First-principles data

DFT-r2SCAN predicts that a (1 0 0)-oriented surface of Hf$_2$Al$_3$ [Fdd2, no. 43] (outermost layer HfAl, subsurface Al) has a surface energy of 1.92 J/m2.
DFT-r2SCAN predicts that a (1 0 $\bar{1}$)-oriented surface of KHTeOF$_4$ [P2$_1$, no. 4] (outermost layer a half-occupied layer of F, subsurface a half-occupied layer of F and Te) has a surface energy of 0.16 J/m2.
r2SCAN+rVV10 gives a (10$\bar{1}$1)-oriented surface of CsGdS$_2$ [R$\bar{3}$m, no. 166] (outermost layer a half-occupied layer of Cs, subsurface S) a surface energy of 0.62 J/m2.
r2SCAN+rVV10 predicts that a (0001)-oriented surface of W$_3$Te$_2$Se$_4$ [P$\bar{6}$m2, no. 187] (outermost layer Se, subsurface W, Se and Te) has a surface energy of 0.12 J/m2.